Simulation summary

Within rev-vdW-DF2, the reaction Ru(CO)4* → Ru(CO)3* + CO* on Ru(0001) precovered with 7.9 NH per nm² (1.02 nm² cell) (remark: this method missed its lab check on clean surfaces' barriers; the layer rearranges into a higher form than its reference, and a lower one may exist) is found to have an energy of the transition state relative to the gas-phase reactant of -3.34 eV.